According to r2SCAN ΔSCF, a defect pair of a native N interstitial and a native N interstitial (N_i–N_i) in wurtzite aluminum nitride (charge 0, atom: N with 2 N at 1.26 to 1.39 Å and 2 Al at 1.81 to 2.28 Å, part of the defect) (remark: such values missed their lab check) has a N 1s core-level shift relative to the perfect crystal of 3.71 eV, an initial-state N 1s binding-energy shift with respect to the pristine crystal of 3.77 eV and a ΔE_B(N 1s) due to final-state effects (vs. the pristine host) of -0.06 eV.

At the PBEsol ΔSCF on r2SCAN+rVV10 geometries level, an N atom (in H7HfIN3Si; bonded to H, Si and Hf) of the adsorbed product of the step Hf-N-H* + SiH2I2 → Hf-N-SiH2I* + HI (earlier: HfCl4 binds at N-H and loses Cl as HCl, then NH3 replaces the grafted group's Cl with NH2, releasing HCl (three times)) on β-Si3N4(0001) slab terminated by 6.0 NH2 and 6.0 NH per square nanometer of surface (at a coverage of 0.67/nm²) (remark: not checked against measurements; the product may have lower forms) shows a N 1s binding energy shift relative to N bonded to 3 H in gas-phase NH3 of -4.53 eV.

According to RPBE ΔSCF on r2SCAN+rVV10 geometries, an N atom (bonded to O and N, and to Rh of the surface) of intact adsorbed N2O on adsorbate-free Rh(111) (at a coverage of 1.01/nm²) (remark: not checked against measurements; at best metastable, as a reacted form is lower) has a core-level N 1s binding-energy shift (relative to N bonded to N and O in gaseous N2O, after adding the adsorbate-free surface's work function) of -6.37 eV.

According to r2SCAN ΔSCF on r2SCAN+rVV10 geometries, an N atom (in C8H19HfN2; bonded to 2 C and Hf; accepting an H bond from O) of the adsorbed product of the step O-Hf(NEt2)3* → O-Hf(NEt2)(NEtCHMe)* + HNEt2 (earlier: Hf(NEt2)4 binds at O-H and loses NEt2 as HNEt2) on α-cristobalite SiO2(101) with 4.9 single silanols per nm² (coverage 0.61 per nm²) (remark: not checked against measurements; the product may have lower forms) has a core-level N 1s binding-energy shift (relative to N bonded to 2 C and Hf in gaseous Hf(NEt2)4) of 0.49 eV, an initial-state part of the N 1s shift (relative to N bonded to 2 C and Hf in gaseous Hf(NEt2)4) of 0.89 eV and a final-state (screening) part of the N 1s shift (relative to N bonded to 2 C and Hf in gaseous Hf(NEt2)4) of -0.40 eV.